PBEsol predicts that ordered LaAl1.5In0.5 (Pmm2) (biaxial ε∥ = -1%, (001) plane) has an a of 3.785 angstrom, a lattice parameter b of 4.645 angstrom, a unit-cell edge length c of 8.190 angstrom, a calculated density of 5.461 g/cm³, a mean nearest-neighbour (NN) spacing of 2.873 angstrom and a min. In–1NN distance of 2.727 angstrom.